First-principles data

Formula & Symmetry & System & Theory & Remark & Isotropic hyperfine parameter a for zirconium-91 [MHz] \\
\hline
baddeleyite (zirconia) & - & zirconium-site yttrium neighboring a missing oxygen atom, charge 0, spin 1/2, on the O site with 3 Zr at a mean 2.09 Å, about C1 symmetry, nucleus: Zr with 6 O at 2.05 to 2.27 Å, 3.49 Å from the atom with the most spin & PBEsol on HSE06 geometries & hardly checked against measurements for such a metal; much of the isotropic part may be the PAW potential's error; the isotropic part is numerically unsure by about 3 MHz; the orbital term is left out, and may be large; the isotropic part lacks core polarization & -40.8 \\
ordered Hf0.5Zr0.5O2 & Pc, No. 7 & oxygen-site carbon neighboring oxygen-site carbon, polar orthorhombic phase, Hf and Zr in alternate (001) planes, charge -1, spin 1/2, on the O site with 2 Hf and 2 Zr at a mean 2.19 Å and the O site with 2 Hf and 2 Zr at a mean 2.19 Å, about C1 symmetry, nucleus: Zr with 6 O at 2.04 to 2.76 Å and 2 C at 2.17 to 2.21 Å, 2.21 Å from the atom with the most spin & DD-PBE0 on HSE06 geometries & hardly checked against measurements for such a metal; this charge is never the stable one; the isotropic part is numerically unsure by about 3 MHz; the isotropic part lacks core polarization & 10.1 \\